Calculations on nitrogen substituting for oxygen in alpha-alumina (R-3c, No. 167) (overall spin moment 0 μB when the defect charge is +1, 1 μB when it is 0) with HSE (remark: the spin is unsure) yield a mass-weighted displacement ΔQ between the charge states (+1/0) of 3.87 amu^½ Å and a largest displacement of an atom between the charge states (+1/0) of 0.73 Å.